First-principles data

gaseous Pd(C11H21N2)2 (C11H21N2 has SMILES CC(=CC(C)=NC(C)C)[N-]C(C)C) (from the crystal with space group P-1, 2 formula units per primitive cell) was studied in r²SCAN on an unrelaxed geometry taken from a crystal, where its energy difference E(S = 1) minus E(S = 0) equals 195 kJ/mol.